Calculated properties

Crystal; Case; Method; Remark; Result
amorphous In-Zn-O with In:Zn = 1:5; Zn atom (bonded to 4 O at 1.88 to 2.08 Å) (the higher in coupling of 2 such), quenched sample no. 1, free of defects; LAK on r2SCAN geometries; "such values missed their lab check; a learned potential made the glass"; ⁶⁷Zn quadrupolar coupling constant C_Q -29.2 MHz
amorphous Ga-Zn-O with Ga:Zn = 1:1; "Zn atom (bonded to 4 O; 3.99 Å from the defect) at an O vacancy (charge +2; the missing O was bonded to 1 Ga and 2 Zn; nearest metals Ga at 1.8 Å, Zn at 2.1 Å, Zn at 2.2 Å, Ga at 3.2 Å and Zn at 3.5 Å)"; HSE06 on r2SCAN geometries; "such values missed their lab check; a learned potential made the glass"; ⁶⁷Zn quadrupolar coupling constant C_Q 21.6 MHz
amorphous 4:2:3 indium-gallium-zinc oxide; "Zn atom (bonded to 4 O; 2.30 Å from the defect) at interstitial H (charge +1; as a hydroxyl; nearest metals Zn at 2.3 Å, Zn at 2.4 Å, In at 2.7 Å, In at 2.8 Å and Ga at 2.9 Å)"; HSE06 on r2SCAN geometries; "such values missed their lab check; a learned potential made the glass; the structure isn't a minimum in HSE06; includes a lasting rearrangement of the glass"; ⁶⁷Zn quadrupolar coupling constant C_Q 12.4 MHz
InGaZnO4 in the amorphous state; "Zn atom (bonded to 4 O; to 5 O without the defect; 3.73 Å from the defect) at interstitial H (charge -1; as H on metal; nearest metals Zn at 1.7 Å, In at 1.8 Å, Zn at 2.8 Å, In at 2.8 Å and Ga at 2.9 Å)"; LAK on r2SCAN geometries; "such values missed their lab check; a learned potential made the glass; usually not the lowest form at this charge; the sign means little, as η is near 1"; ⁶⁷Zn quadrupolar coupling constant C_Q -29.2 MHz
amorphous 2:1:1 indium-gallium-zinc oxide; "Zn atom (bonded to 3 O; 3.93 Å from the defect) at interstitial H (charge +1; as a hydroxyl; nearest metals Zn at 2.4 Å, Ga at 2.5 Å, In at 2.6 Å, In at 2.7 Å and In at 2.7 Å)"; HSE06 on r2SCAN geometries; "such values missed their lab check; a learned potential made the glass"; ⁶⁷Zn quadrupolar coupling constant C_Q 55.0 MHz
amorphous In-Zn oxide (In:Zn = 1:1); "Zn atom (bonded to 5 O; 3.69 Å from the defect) at an O vacancy holding one H (charge -1; as H on metal; the missing O was bonded to 1 In and 3 Zn; nearest metals Zn at 1.8 Å, Zn at 2.1 Å, In at 2.2 Å, Zn at 2.4 Å and Zn at 3.3 Å)"; r²SCAN; "such values missed their lab check; a learned potential made the glass; it may ionize in a larger cell; metals trap two of the electrons, and in HSE06 such forms are almost never as stable as charge +1"; "⁶⁷Zn quadrupolar coupling constant C_Q -16.6 MHz; ηQ 0.85"
amorphous In-Zn oxide (In:Zn = 1:3); "Zn atom (bonded to 4 O; 3.97 Å from the defect) at interstitial H (charge -1; as H on metal; nearest metals Zn at 1.6 Å, Zn at 1.8 Å, Zn at 1.8 Å, Zn at 2.5 Å and Zn at 3.3 Å)"; HSE06 on r2SCAN geometries; "such values missed their lab check; a learned potential made the glass; usually not the lowest form at this charge"; ⁶⁷Zn quadrupolar coupling constant C_Q 20.2 MHz
amorphous 3:1:2 indium-gallium-zinc oxide; "Zn atom (bonded to 4 O and 1 H; to 4 O without the defect; 2.16 Å from the defect) at interstitial H (charge -1; as H on metal; nearest metals Ga at 1.7 Å, In at 1.9 Å, Zn at 2.2 Å, Ga at 3.0 Å and In at 3.4 Å)"; LAK on r2SCAN geometries; "such values missed their lab check; a learned potential made the glass; the structure isn't a minimum in HSE06; usually not the lowest form at this charge"; ⁶⁷Zn quadrupolar coupling constant C_Q 24.4 MHz
amorphous In-Ga-Zn oxide (In:Ga:Zn = 2:3:1); "Zn atom (bonded to 4 O; 3.14 Å from the defect) at an O vacancy holding two H (charge 0; as two H on metals; the missing O was bonded to 1 In and 2 Ga; nearest metals Ga at 1.8 Å, In at 2.1 Å, Ga at 2.5 Å, Zn at 3.3 Å and Ga at 3.4 Å)"; HSE06 on r2SCAN geometries; "such values missed their lab check; a learned potential made the glass"; ⁶⁷Zn quadrupolar coupling constant C_Q 16.4 MHz
amorphous In-Zn-O with In:Zn = 1:2; "Zn atom (bonded to 4 O; 3.93 Å from the defect) at interstitial H (charge +1; as a hydroxyl; nearest metals Zn at 2.4 Å, Zn at 2.6 Å, Zn at 2.6 Å, In at 2.7 Å and In at 2.8 Å)"; HSE06 on r2SCAN geometries; "such values missed their lab check; a learned potential made the glass"; ⁶⁷Zn quadrupolar coupling constant C_Q 25.5 MHz
amorphous 1:3:2 indium-gallium-zinc oxide; "Zn atom (bonded to 5 O; 3.94 Å from the defect) at an O vacancy holding one H (charge +1; as H on metal; the missing O was bonded to 3 Ga; nearest metals Ga at 1.7 Å, Ga at 1.9 Å, Ga at 2.0 Å, Zn at 3.5 Å and Zn at 3.5 Å)"; r²SCAN; "such values missed their lab check; a learned potential made the glass"; "⁶⁷Zn quadrupolar coupling constant C_Q -11.6 MHz; ηQ 0.38"
amorphous 1:1:2 indium-gallium-zinc oxide; "Zn atom (bonded to 3 O; to 4 O without the defect; 1.66 Å from the defect) at an O vacancy (charge 0; the missing O was bonded to 2 In and 2 Zn; nearest metals Zn at 1.7 Å, In at 1.7 Å, In at 2.3 Å, Zn at 3.0 Å and Ga at 3.5 Å)"; LAK on r2SCAN geometries; "such values missed their lab check; a learned potential made the glass; the structure isn't a minimum in HSE06"; ⁶⁷Zn quadrupolar coupling constant C_Q 6.9 MHz
amorphous In-Ga-Zn oxide (In:Ga:Zn = 1:3:6); "Zn atom (bonded to 4 O; 3.10 Å from the defect) at interstitial H (charge -1; as a hydroxyl; nearest metals Zn at 2.5 Å, Zn at 2.6 Å, In at 2.7 Å, Ga at 3.0 Å and Zn at 3.0 Å)"; HSE06 on r2SCAN geometries; "such values missed their lab check; a learned potential made the glass; it may ionize in a larger cell; metals trap two of the electrons, and in HSE06 such forms are almost never as stable as charge +1; includes a lasting rearrangement of the glass"; ⁶⁷Zn quadrupolar coupling constant C_Q -18.2 MHz
amorphous 2:1:2 indium-gallium-zinc oxide; "Zn atom (bonded to 4 O; 3.49 Å from the defect) at an O vacancy holding two H (charge +2; as one H on metal and a hydroxyl; the missing O was bonded to 1 In, 1 Ga and 2 Zn; nearest metals Zn at 1.8 Å, Zn at 2.0 Å, Ga at 2.2 Å, In at 2.9 Å and Zn at 3.3 Å)"; r²SCAN; "such values missed their lab check; a learned potential made the glass; the sign means little, as η is near 1"; "⁶⁷Zn quadrupolar coupling constant C_Q -27.4 MHz; ηQ 0.97"
amorphous In-Ga-Zn oxide (In:Ga:Zn = 5:1:6); "Zn atom (bonded to 3 O; to 4 O without the defect; 1.83 Å from the defect) at an O vacancy (charge 0; the missing O was bonded to 2 In and 2 Zn; nearest metals In at 1.6 Å, Zn at 1.8 Å, Zn at 2.1 Å, In at 2.3 Å and Ga at 3.7 Å)"; HSE06 on r2SCAN geometries; "such values missed their lab check; a learned potential made the glass; the sign means little, as η is near 1"; ⁶⁷Zn quadrupolar coupling constant C_Q 27.9 MHz
amorphous Ga-Zn oxide (Ga:Zn = 1:2); "Zn atom (bonded to 5 O; to 4 O without the defect; 2.55 Å from the defect) at interstitial H (charge +1; as a hydroxyl; nearest metals Zn at 2.5 Å, Zn at 2.5 Å, Zn at 2.7 Å, Zn at 2.9 Å and Zn at 3.2 Å)"; r²SCAN; "such values missed their lab check; a learned potential made the glass; includes a lasting rearrangement of the glass"; "⁶⁷Zn quadrupolar coupling constant C_Q -18.5 MHz; ηQ 0.33"
amorphous In-Zn-O with In:Zn = 2:1; "Zn atom (bonded to 5 O; 2.59 Å from the defect) at interstitial H (charge -1; as a hydroxyl; nearest metals Zn at 2.5 Å, Zn at 2.6 Å, In at 2.6 Å, In at 2.6 Å and In at 2.8 Å)"; LAK on r2SCAN geometries; "such values missed their lab check; a learned potential made the glass; it may ionize in a larger cell; metals trap two of the electrons, and in HSE06 such forms are almost never as stable as charge +1; includes a lasting rearrangement of the glass"; ⁶⁷Zn quadrupolar coupling constant C_Q -3.1 MHz
amorphous Ga-Zn-O with Ga:Zn = 1:5; "Zn atom (bonded to 4 O; to 3 O without the defect; 3.24 Å from the defect) at an O vacancy holding one H (charge +1; as H on metal; the missing O was bonded to 4 Zn; nearest metals Zn at 1.7 Å, Zn at 2.1 Å, Zn at 2.8 Å, Zn at 3.2 Å and Zn at 3.6 Å)"; HSE06 on r2SCAN geometries; "such values missed their lab check; a learned potential made the glass; includes a lasting rearrangement of the glass"; ⁶⁷Zn quadrupolar coupling constant C_Q -34.7 MHz
amorphous 1:1:4 indium-gallium-zinc oxide; "Zn atom (bonded to 4 O; 2.87 Å from the defect) at interstitial H (charge -1; as a hydroxyl; nearest metals Zn at 2.2 Å, Zn at 2.3 Å, In at 2.5 Å, Zn at 2.7 Å and Zn at 2.9 Å)"; r²SCAN; "such values missed their lab check; a learned potential made the glass; metals trap two of the electrons, and in HSE06 such forms are almost never as stable as charge +1; includes a lasting rearrangement of the glass"; "⁶⁷Zn quadrupolar coupling constant C_Q 37.6 MHz; ηQ 0.12"
amorphous 10:1:1 indium-gallium-zinc oxide; "Zn atom (bonded to 4 O; to 5 O without the defect; 2.13 Å from the defect) at an O vacancy (charge 0; the missing O was bonded to 2 In and 1 Zn; nearest metals In at 1.7 Å, In at 1.9 Å, Zn at 2.1 Å, In at 3.4 Å and In at 3.5 Å)"; LAK on r2SCAN geometries; "such values missed their lab check; a learned potential made the glass; it may ionize in a larger cell"; ⁶⁷Zn quadrupolar coupling constant C_Q 19.4 MHz
amorphous In-Ga-Zn oxide (In:Ga:Zn = 1:4:1); "Zn atom (bonded to 4 O; 3.45 Å from the defect) at interstitial H (charge +1; as a hydroxyl; nearest metals In at 2.4 Å, Ga at 2.5 Å, Ga at 2.6 Å, Ga at 2.8 Å and Ga at 3.0 Å)"; LAK on r2SCAN geometries; "such values missed their lab check; a learned potential made the glass"; ⁶⁷Zn quadrupolar coupling constant C_Q 12.3 MHz
amorphous 3:1:1 indium-gallium-zinc oxide; "Zn atom (bonded to 4 O and 1 H; to 5 O without the defect; 1.87 Å from the defect) at an O vacancy holding two H (charge 0; as two H on metals; the missing O was bonded to 1 In and 3 Zn; nearest metals Zn at 1.9 Å, Zn at 2.1 Å, In at 2.1 Å, Zn at 2.8 Å and Zn at 3.3 Å)"; r²SCAN; "such values missed their lab check; a learned potential made the glass"; "⁶⁷Zn quadrupolar coupling constant C_Q -21.5 MHz; ηQ 0.75"